Simulation summary

| Compound | Space group | System | Method | Remark | Result |
|---|---|---|---|---|---|
| monoclinic ScOF | P21/c | - | a photodiode's simulation (drift-diffusion, with HSE06's gap and AMSET on r2SCAN's bands) | for evenly absorbed light, since the calculation absorbs none | photodiode 3 dB bandwidth 0.84 GHz; photodiode saturation current density 303.7 A/cm² |
| B1 P1 Si2 | I-42d, tetragonal | - | a photodiode's simulation (drift-diffusion, with HSE06's gap and AMSET on r2SCAN's bands) | - | photodiode 3 dB bandwidth 84.36 GHz; product of 3 dB bandwidth and QE 1.96 GHz; photodiode saturation current density 8946.2 A/cm²; quantum efficiency at a wavelength of 580 nm 2 % |
| Pb4SiS6 | Cc | - | a photodiode's simulation (drift-diffusion, with HSE06's gap and AMSET on r2SCAN's bands) | - | photodiode 3 dB bandwidth 7.36 GHz; product of 3 dB bandwidth and QE 7.36 GHz; photodiode saturation current density 1939.0 A/cm² |
| AgCuCdSnS4 | I-4 | wavelength: 850, thickness: 800, diameter: 10, bias: 2.8, gap: HSE06, bands: hse06, hole mobility: 16 | a photodiode's simulation (drift-diffusion from r2SCAN and HSE06, with an input set by hand) | with an input set by hand | photodiode 3 dB bandwidth 37.06 GHz; quantum efficiency at a wavelength of 850 nm 98 %; product of 3 dB bandwidth and QE 36.47 GHz; photodiode saturation current density 8026.2 A/cm² |
| Ag2 Se2 Sr1 | P-3m1, trigonal | - | a photodiode's simulation (drift-diffusion, with HSE06's gap and AMSET on r2SCAN's bands) | - | photodiode 3 dB bandwidth 25.85 GHz; product of 3 dB bandwidth and QE 25.77 GHz; photodiode saturation current density 4714.6 A/cm²; quantum efficiency at a wavelength of 405 nm 100 % |
| Hf1 O6 Si2 | C2/c, monoclinic | - | a photodiode's simulation (drift-diffusion, with HSE06's gap and AMSET on r2SCAN's bands) | for evenly absorbed light, since the calculation absorbs none | photodiode 3 dB bandwidth 0.47 GHz; photodiode saturation current density 130.9 A/cm² |
| Cl4 Cs2 Ge1 I2 | I4/mmm, tetragonal | wavelength: 193, thickness: 2000, diameter: 50, bias: 3, gap: HSE06, bands: semilocal, electron mobility: 30 | a photodiode's simulation (drift-diffusion from r2SCAN and HSE06, with an input set by hand) | with an input set by hand | photodiode 3 dB bandwidth 1.28 GHz; quantum efficiency at a wavelength of 193 nm 100 %; product of 3 dB bandwidth and QE 1.28 GHz; photodiode saturation current density 36.7 A/cm² |
| Au1 Rb1 S1 | Cmcm, orthorhombic | - | a photodiode's simulation (drift-diffusion, with HSE06's gap and carriers and r2SCAN+rVV10's spectrum) | for evenly absorbed light, since the calculation absorbs none | photodiode 3 dB bandwidth 0.68 GHz; photodiode saturation current density 106.0 A/cm² |
| Zn2GeSiN4 | P21 | - | a photodiode's simulation (drift-diffusion, with HSE06's gap and AMSET on r2SCAN's bands) | for evenly absorbed light, since the calculation absorbs none | photodiode 3 dB bandwidth 28.69 GHz; photodiode saturation current density 9837.1 A/cm² |
| wurtzite-derived magnesium germanium nitride | - | wavelength: 355, thickness: 2000, diameter: 50, bias: 3, gap: HSE06, bands: hse06 | a photodiode's simulation (drift-diffusion, with HSE06's gap and carriers and r2SCAN's spectrum) | for evenly absorbed light, since the calculation absorbs none | photodiode 3 dB bandwidth 6.18 GHz; photodiode saturation current density 831.2 A/cm² |
| KAg3TeSe | P-1 | wavelength: 780, thickness: 2000, diameter: 20, bias: 3, gap: HSE06, bands: semilocal, electron mobility: 600 | a photodiode's simulation (drift-diffusion from r2SCAN+rVV10 and HSE06, with an input set by hand) | with an input set by hand | photodiode 3 dB bandwidth 10.50 GHz; quantum efficiency at a wavelength of 780 nm 100 %; product of 3 dB bandwidth and QE 10.50 GHz; photodiode saturation current density 990.5 A/cm² |
| La4 O9 Sr3 | Cc, monoclinic | - | a photodiode's simulation (drift-diffusion, with HSE06's gap and AMSET on r2SCAN's bands) | without piezoelectric scattering | photodiode 3 dB bandwidth 1.06 GHz; product of 3 dB bandwidth and QE 1.06 GHz; photodiode saturation current density 383.8 A/cm² |
| Sb1 Se1 Si1 | Pnna, orthorhombic | - | a photodiode's simulation (drift-diffusion, with HSE06's gap and AMSET on r2SCAN's bands) | - | photodiode 3 dB bandwidth 0.72 GHz; product of 3 dB bandwidth and QE 0.72 GHz; photodiode saturation current density 35.5 A/cm²; quantum efficiency at a wavelength of 355 nm 100 % |
| stannite Cu2ZnSiTe4 | - | - | a photodiode's simulation (drift-diffusion, with HSE06's gap and carriers and r2SCAN's spectrum) | - | photodiode 3 dB bandwidth 18.42 GHz; product of 3 dB bandwidth and QE 18.05 GHz; photodiode saturation current density 1930.1 A/cm²; quantum efficiency at a wavelength of 980 nm 98 % |
| Mg1 Sn1 Te4 Tl2 | I-42m, tetragonal | wavelength: 530, thickness: 500, diameter: 5, bias: 0, gap: HSE06, bands: semilocal | a photodiode's simulation (drift-diffusion, with HSE06's gap and AMSET on r2SCAN's bands) | - | photodiode 3 dB bandwidth 2.67 GHz; quantum efficiency at a wavelength of 530 nm 100 %; product of 3 dB bandwidth and QE 2.67 GHz; photodiode saturation current density 325.7 A/cm² |
| NH4CdCl3-type rubidium tin iodide | - | - | a photodiode's simulation (drift-diffusion, with HSE06's gap and AMSET on r2SCAN's bands) | for evenly absorbed light, since the calculation absorbs none | photodiode 3 dB bandwidth 0.32 GHz; photodiode saturation current density 115.3 A/cm² |
| BaGa2I6 | R3 | wavelength: 400, thickness: 2000, diameter: 80, bias: 5, gap: HSE06, bands: semilocal | a photodiode's simulation (drift-diffusion, with HSE06's gap and AMSET on r2SCAN's bands) | for evenly absorbed light, since the calculation absorbs none | photodiode 3 dB bandwidth 0.13 GHz; photodiode saturation current density 22.1 A/cm² |
| In1 Na1 S2 | R-3m, rhombohedral | wavelength: 250, thickness: 2000, diameter: 50, bias: 3, gap: HSE06, bands: semilocal | a photodiode's simulation (drift-diffusion, with HSE06's gap and AMSET on r2SCAN's bands) | - | photodiode 3 dB bandwidth 2.48 GHz; quantum efficiency at a wavelength of 250 nm 100 %; product of 3 dB bandwidth and QE 2.48 GHz; photodiode saturation current density 163.9 A/cm² |
| Na5 O6 Re1 | C2/m, monoclinic | - | a photodiode's simulation (drift-diffusion, with HSE06's gap and AMSET on r2SCAN's bands) | - | photodiode 3 dB bandwidth 0.17 GHz; product of 3 dB bandwidth and QE 0.17 GHz; photodiode saturation current density 13.0 A/cm²; quantum efficiency at a wavelength of 248 nm 100 % |
| Cd1 Ge1 In2 N4 | I-42m, tetragonal | wavelength: 850, thickness: 1200, diameter: 5, bias: 3.4, gap: HSE06, bands: hse06, hole mobility: 7 | a photodiode's simulation (drift-diffusion from r2SCAN and HSE06, with an input set by hand) | with an input set by hand | photodiode 3 dB bandwidth 51.28 GHz; quantum efficiency at a wavelength of 850 nm 99 %; product of 3 dB bandwidth and QE 50.93 GHz; photodiode saturation current density 3099.4 A/cm² |
| Zn4Se3S | P-43m | - | a photodiode's simulation (drift-diffusion, with HSE06's gap and AMSET on r2SCAN's bands) | for evenly absorbed light, since the calculation absorbs none | photodiode 3 dB bandwidth 17.51 GHz; photodiode saturation current density 4350.2 A/cm² |
| SnSe2 | Fdd2 | - | a photodiode's simulation (drift-diffusion, with HSE06's gap and AMSET on r2SCAN's bands) | - | photodiode 3 dB bandwidth 1.80 GHz; product of 3 dB bandwidth and QE 1.65 GHz; photodiode saturation current density 456.8 A/cm² |
| NaCl-type thallium iodide | - | - | a photodiode's simulation (drift-diffusion, with HSE06's gap and AMSET on r2SCAN's bands) | - | photodiode 3 dB bandwidth 1.40 GHz; product of 3 dB bandwidth and QE 1.40 GHz; photodiode saturation current density 98.4 A/cm²; quantum efficiency at a wavelength of 193 nm 100 % |
| silver ditungstate | P-1, triclinic | wavelength: 248, thickness: 2000, diameter: 50, bias: 3, gap: HSE06, bands: semilocal | a photodiode's simulation (drift-diffusion, with HSE06's gap and AMSET on r2SCAN's bands) | - | photodiode 3 dB bandwidth 0.37 GHz; quantum efficiency at a wavelength of 248 nm 100 %; product of 3 dB bandwidth and QE 0.37 GHz; photodiode saturation current density 27.7 A/cm² |